At the r²SCAN level, a Zn atom (bonded to 4 O at 1.89 to 2.00 Å) in amorphous indium gallium zinc oxide with an atomic ratio of In:Ga:Zn = 1:2:1 (quenched, defect-free, sample ID 7) (remark: such values missed their lab check; a learned potential made the glass) shows a C_Q (e²qQ/h) of ⁶⁷Zn of 38.5 MHz and a quadrupole asymmetry parameter η of 0.41. According to binary-encounter-Bethe (BEB) theory on G0W0 levels//ωB97X-D3(BJ), gaseous InCl(PH3) (name: chloro(phosphine)indium) (remark: this method missed its lab check) has a maximum total ionisation cross section by electron impact of 13.7 Å². According to PBE0-D3(BJ) on r²SCAN+rVV10 geometries, the reaction La-O + HBr → La-Br + H-O of one molecule with one La-O bond in amorphous-phase La2Si2O7 (typical-bond average, N = 3) (remark: the same calculation in r2SCAN+rVV10 missed its lab check on reaction energies; a learned potential made the glass; the search is unsure in glasses with a metal; at some sites the attacked bond doesn't fully break; at some sites it includes a lasting rearrangement of the glass) has an E(product) − E(empty glass) − E(free molecule) of 0.15 eV. At the r²SCAN level, a nearest-neighbor S(O)–Li(i) pair in monoclinic HfO2 (+1 charge state, on the oxygen site with 3 hafnium neighbors between 2.04 and 2.14 Å) (remark: such values missed their lab check) shows an initial-state O 1s core-level shift ΔE_B with respect to the perfect crystal for the atom at 2.2 Å from the defect centre of 0.35 eV, an initial-state O 1s core-level shift ΔE_B with respect to the perfect crystal for the atom at 2.3 Å from the defect centre of 0.43 eV, an initial-state O 1s core-level shift ΔE_B with respect to the perfect crystal for the atom at 2.4 Å from the defect centre of 0.08 eV, an initial-state O 1s core-level shift ΔE_B with respect to the perfect crystal for the atom at 2.7 Å from the defect centre of 0.46 eV, an initial-state O 1s core-level shift ΔE_B with respect to the perfect crystal for the atom at 3.0 Å from the defect centre of 0.32 eV and an initial-state ΔE_B(O 1s), defective minus perfect crystal, for a single atom 3.1 Å from the defect centre (lower signed value of 2 site types there) of 0.20 eV. According to PBEsol ΔSCF on r²SCAN+rVV10 geometries, a Cl atom (in Cl3Si; bonded to Si; Cl-Si 2.21 Å) of the adsorbed product of the step N-H* + SiCl4 → N-SiCl3* + HCl on AlN(10-10) with coadsorbed NH2 and H, one on each first-layer Al and N atom, respectively (at a coverage of 1.08/nm²) (remark: its lab check passed, but had no case like this; the product may have lower forms) has a Cl 2p3/2 BE (vs. E_vac of the adsorbate-free surface, one-point calibration to experiment) of 202.13 eV. At the ωB97X-D3(BJ) level, the transition state for conversion of Rh(CH2CHCH2)3 and HBr into Rh(CH2CHCH2)2Br and CH3CHCH2 by homogeneous vapor-phase protonolysis (on the singlet surface) shows a breaking Rh–C bond length of 2.13 Å, a Mayer bond order of the breaking Rh–C bond of 1.52, a breaking H–Br bond length of 1.76 Å, a Mayer bond order of the breaking H–Br bond of 0.52, a bond-forming Rh···Br distance of 3.81 Å and a MBO of the forming Rh–Br bond of 0.07. At the rev-vdW-DF2 level, C on Te's site beside a vacancy of Te in the same plane in free-standing monolayer 2H-MoTe2 shows a stable charge state at midgap Fermi level of 0.00 e. According to HSE06 on r²SCAN geometries, AlP (F-43m) with 6.25% of the P atoms replaced by S (1.5×10²¹ cm⁻³) (non-SOC calculation, ordered array of neutral impurities, host at its undoped r2SCAN lattice constants) (remark: this method missed its lab check) has a calculated shift in bandgap energy from the undoped to the doped crystal (host-like band edges) of 0.004 eV. At the RPBE//r²SCAN+rVV10 level, F-exchanged Ge(100)-(2×1):Cl (one Cl per dimer atom) with 6.3 Cl per nm² converted to F (A = 1.28 nm² per surface cell) (remark: r2SCAN+rVV10 missed its lab check on level shifts) shows a shift of the vacuum level from the unmodified surface, relative to the potential deep in the slab of 0.76 eV. According to GGA-PBEsol, a single In adatom on one-layer WSe2 (remark: the same calculation in r2SCAN+rVV10 missed its lab check on metal adatoms) has an adatom adsorption energy, E_ads = E(slab+atom) − E(slab) − E(atom) of -0.976 eV. According to HSE, a nearest-neighbor La(Zr)–H(i) pair in monoclinic ZrO2 (charge -1, spin 1/2, about C1 symmetry, nucleus: Zr with 7 O at 2.04 to 2.26 Å, 3.34 Å from the atom with the most spin) (remark: hardly checked against measurements for such a metal; this charge is never the stable one; the orbital term is left out, and may be large; the isotropic part lacks core polarization) has a ⁹¹Zr dipolar hyperfine term T (A∥ = a_iso + 2T) of -1.61 MHz. According to RPBE, a single tantalum atom on the (0001) face of magnesium (remark: the same calculation in r2SCAN+rVV10 missed its lab check on barriers) has an E_d (hopping, easiest direction) of 0.051 eV and an exchange diffusion barrier with a surface atom of 0.498 eV. At the DD-RSH-CAM level, Cl on P's site in InAlP2 (space group P-4m2) shows a distance between Cl and its nearest neighbor Al in the +2 charge state of 2.54 Å, a Cl dopant offset from the lattice site at q = +2 of 0.08 Å, a distance between Cl and its nearest neighbor Al in the 0 charge state of 2.34 Å and a Cl dopant offset from the lattice site at q = 0 of 1.00 Å. At the r²SCAN+rVV10 level, the etch step (*N)3SiF + HF(g) → (*N)2SiF2 + *NH (HF breaking the Si-N back bond, with a neighbouring group of the surface as the proton's relay) on NH2/NH-terminated a-Si3N4 (4.3 NH2 nm⁻², 4.3 NH nm⁻²) (Si site, starting coordination 1 F (1.61 Å) + 3 N (1.74, 1.74, 1.75 Å), rupture of the 1.74 Å bond, lateral cell area 1.16 nm²) (remark: its edge-sharing tetrahedra may be unusually reactive; one patch of a glass that a learned potential made; one site of one small amorphous model; the surface is metastable, as it has a lower form) shows a vibrational zero-point correction to the product energy with respect to the infinitely separated reactants of 0.13 eV. At the r²SCAN with half a core hole level, an O atom (neighbours Ga at 1.87 Å (which has 5 O), Zn at 1.87 Å (3 O), Zn at 1.93 Å (4 O)) in amorphous Ga-Zn oxide (Ga:Zn = 2:1) (defect-free, quenched sample 2, 1 eV broadening, energy scale calibrated to ZnO's measured peak) (remark: not checked against measurements; a learned potential made the glass) shows a X-ray absorption cross-section σ at O K-edge peak 1 of 5 of 0.90 Mb, a cross section at the 2nd of 5 maxima in the O K-edge NEXAFS of 0.97 Mb, an oxygen K-edge X-ray absorption cross section at peak 3 of 5 of 0.76 Mb, a photoabsorption cross-section σ at O K-edge peak 4 of 5 of 0.51 Mb and a photoabsorption cross-section σ at O K-edge peak 5 of 5 of 0.51 Mb. At the harmonic transition-state theory on RPBE//rev-vdW-DF2 level, SiH2I2* → SiH2I* + I* over Ni-terminated δ-phase Ni2Si(100) (setting b < a < c) carrying 22.9 Ni atoms nm⁻² (lateral cell area: 1.05 nm²) (remark: it may split as it lands; the saddle is mainly another motion than the bond's breaking; further bonds break past the saddle) shows a log10 of the forward rate constant in s⁻¹ at 200 °C of 11.5, a log10 of the forward rate constant in s⁻¹ at 300 °C of 11.7 and a log10 of the forward rate constant in s⁻¹ at 400 °C of 11.8.